Simulation summary

MACE-MPA-0 (machine-learned potential) run on Pb3ZrSn2O9 (P-3m1) finished: lowest q = 0 optical phonon frequency ν_opt (minus sign if imaginary) = -130.6 cm^-1
rev-vdW-DF2 run on PbSe (Cmcm), +2.4% uniaxial strain along [100], other dimensions held finished: lowest q = 0 optical phonon frequency ν_opt (minus sign if imaginary) = 22.13 cm^-1